otherwise bare Si(001)-(2×1), reaction C(CH3)3* → H* + CH2C(CH3)2(g) (β-hydride elimination; the group's β H atom goes to a surface Si atom that is two bonds from its site) at the two atoms of one dimer (Si-C(CH3)3 and Si-H), 2.36 nm² supercell by r2SCAN+rVV10 => d(H–Si) at the TS (bond formed) 1.56 Å, d(C–H) at the TS (bond cleaved) 1.96 Å, R(Si-C) in the transition-state geometry, shorter of the two bonds broken 2.13 Å, R(Si-C) in the transition-state geometry, longer of the two bonds broken 2.91 Å, lower bound on the size of the imaginary frequency along the reaction coordinate at the TS 552 cm⁻¹